Simulation summary

According to GGA-PBEsol, Mo4Ir3Ni3 in P3m1, trigonal has a ρ_calc of 13.79 g/cm³, a mean nearest-neighbour distance of 2.606 Å, a cell length a of 2.702 Å, a c-axis lattice parameter of 21.65 Å and a ⟨d⟩ from the Ir site to its 12 NNs of 2.660 Å. According to GGA-PBEsol, Mn4CoIr7 in C2, monoclinic (remark: not the ground state; doubtful) has a ρ_calc of 17.62 g/cm³, a mean nearest-neighbour distance of 2.576 Å, a cell length a of 8.704 Å, a lattice constant b of 7.913 Å, a c-axis lattice parameter of 4.520 Å and an angle β between the conventional lattice vectors a and c of 100.6 deg. According to GGA-PBEsol, Cr2Ru3Ga in P4/mmm, tetragonal has a ρ_calc of 10.24 g/cm³, a mean nearest-neighbour distance of 2.539 Å, a cell length a of 2.920 Å, a c-axis lattice parameter of 9.068 Å and a ⟨d⟩ from the Ga site to its 14 NNs of 2.743 Å. According to GGA-PBEsol, InMnVH6 in P312, trigonal has a ρ_calc of 4.215 g/cm³, a mean nearest-neighbour distance of 1.749 Å, a cell length a of 4.183 Å, a c-axis lattice parameter of 5.894 Å and a ⟨d⟩ from the H site to its 2 NNs of 1.735 Å. At the r²SCAN level, Cd3Zn4S3Se4 in R3m, rhombohedral shows a ρ_calc of 6.167 g/cm³, a mean nearest-neighbour distance of 2.652 Å, a cell length a of 3.792 Å, a c-axis lattice parameter of 65.58 Å and a ⟨d⟩ from the Zn site to its 6 NNs of 2.645 Å. At the HSE level, SrMoO4 in I41/amd shows a ρ_calc of 4.055 g/cm³, a mean nearest-neighbour distance of 1.888 Å, a cell length a of 7.697 Å, a c-axis lattice parameter of 6.845 Å and a ⟨d⟩ from the Sr site to its 8 NNs of 2.631 Å. In the lab, SrMoO4 (I41/a) shows a density of 4.662 g/cm³ (298 K). According to r²SCAN, SrFeSn3 in I4mm, tetragonal has a ρ_calc of 6.441 g/cm³, a mean nearest-neighbour distance of 2.741 Å, a cell length a of 4.844 Å, a c-axis lattice parameter of 10.98 Å and a ⟨d⟩ from the Fe site to its 5 NNs of 2.576 Å. At the HSE level, Na2Te5 in C2/m, monoclinic shows a ρ_calc of 4.771 g/cm³, a mean nearest-neighbour distance of 2.952 Å, a cell length a of 10.03 Å, a lattice constant b of 8.789 Å, a c-axis lattice parameter of 5.829 Å and an angle β between the conventional lattice vectors a and c of 112.1 deg.